DFT results

When the reaction CoCp(CO)2* → Co(CO)2* + (Cp)* on Si-terminated CoSi2(111) precovered with 6.1 Co per nm² (1.49 nm² cell) is calculated with r2SCAN+rVV10//rev-vdW-DF2 (remark: the same calculation in rev-vdW-DF2 missed its lab check on clean surfaces' barriers; may include the slab's own magnetism; DFT didn't follow the whole path), the E$_{TS}$ relative to the gas-phase reactant is -2.61 eV. We ran r2SCAN on r2SCAN+rVV10 geometries on an N atom (bonded to 2 H and N) of intact adsorbed N2H4 on F-covered α-cristobalite SiO$_2$(101) (F coverage = 4.9 nm⁻²) (coverage 0.61 per nm²) and found that its N Bader charge (ground state) is -0.77 e, its Bader charge on N in the core-hole state, including the charge of the hole is -0.90 e and its Bader electron gain ΔN of the adsorbate in response to core ionization (overestimates the transferred charge) is 0.11. We ran r2SCAN on an In atom (bonded to 4 O; to 6 O without the defect; 3.38 Å from the defect) at an O vacancy holding one H (charge +1; as H on metal; the missing O was bonded to 1 In and 2 Ga; nearest metals Ga at 1.8 Å, Ga at 2.2 Å, In at 3.3 Å, In at 3.4 Å and Ga at 3.5 Å) in amorphous indium gallium zinc oxide with an atomic ratio of In:Ga:Zn = 1:2:1 (remark: such values missed their lab check, which had only other elements; a learned potential made the glass) and found that its C_Q(¹¹⁵In) is -290 MHz and its electric-field-gradient (EFG) asymmetry η is 0.32. We ran optB86b-vdW on r2SCAN geometries on silver diffusing by the vacancy mechanism in Ni$_2$Si (dinickel silicide) [No. 62] (on Ni's site, paired with a vacancy of Ni, axes b < a < c) (remark: the same calculation in r2SCAN missed its lab check) and found that its activation energy for diffusion with a frozen-in vacancy concentration is 1.01 eV. We ran HSE06 on r2SCAN geometries on an O atom (neighbours Zn at 1.88 Å (which has 4 O), Zn at 1.88 Å (4 O), Zn at 1.94 Å (4 O); 3.63 Å from the defect) at an O vacancy with one H 4.8 Å away (charge -1; as H on metal; the missing O was bonded to 1 In and 2 Zn; the metals nearest to the vacant site are In at 1.4 Å, Zn at 2.0 Å, Zn at 2.5 Å, Zn at 3.1 Å and Zn at 3.3 Å) in amorphous indium gallium zinc oxide with an atomic ratio of In:Ga:Zn = 1:1:2 (remark: such values missed their lab check; a learned potential made the glass; metals trap two of the electrons, and in HSE06 such forms are almost never as stable as charge +1) and found that its C_Q(¹⁷O) is 4.94 MHz and its electric-field-gradient (EFG) asymmetry η is 0.57. We ran HSE06 on potassium replacing gallium in GaN (gallium nitride) (charge +1, spin 3/2, about Cs symmetry, nucleus: Ga with 4 N at 1.92 to 1.94 Å, 1.94 Å from the atom with the most spin, mean of 4 alike) (remark: a state with opposed spins is lower; the ground state is unsure; the isotropic part lacks core polarization) and found that its smallest-magnitude principal value of the ⁶⁹Ga hyperfine tensor is -31.1 MHz, its ⁶⁹Ga A-tensor eigenvalue of intermediate magnitude is -31.9 MHz and its largest-magnitude principal value of the ⁶⁹Ga hyperfine tensor is -32.7 MHz. We ran HSE06 on a Si vacancy near the interface of nitrided SiO2 on Si(110) (2.7 Å into the Si from interface 1, at a site bonded to 4 Si) (remark: one site in one model; its rebonding leaves an atom further out short of a bond; this method missed its lab check) and found that its isotropic part of the 29Si hyperfine tensor at the atom with the largest spin, charge state +1 is -261.7 MHz. We ran HSE06 on r2SCAN geometries on a Zn atom (bonded to 5 O at 1.91 to 2.23 Å) in amorphous Ga-Zn-O with Ga:Zn = 5:1 (defect-free, quenched sample 7) (remark: such values missed their lab check; a learned potential made the glass) and found that its ⁶⁷Zn C_Q is 35.9 MHz.